First-principles data

[CHGNet 0.3.0 (machine-learned potential)] hexagonal diamond elemental silicon, uniaxial strain ε = -1.2% along [1-100]: lowest zone-center optical phonon frequency (negative if imaginary) = 149.1 1/cm
[DFT (PBEsol)] CuPt-ordered In2PAs (R3m): cell length a = 4.231 Å, c-axis lattice parameter = 20.74 Å, volumetric mass density = 5.199 g cm⁻³, ⟨dNN⟩ = 2.570 Å
[MACE-MPA-0 (machine-learned potential)] Ba2SrTi3O9 (Cmmm), +2% biaxial strain in the (001) plane, other dimensions held: total energy per atom referenced to zero strain = 12.13 meV atom⁻¹, average in-plane stress (tensile positive) = 7.159 GPa
[GW (G₀W₀@PBE)] Al3PAs2 (I-4m2), -2.25% uniaxial strain along [100], other dimensions held: theoretical VBM–CBM gap = 1.98 eV